First-principles data

At the OFR2 level, NaMg4PAs2 (No. 123) shows a formation energy of -0.60 eV atom⁻¹.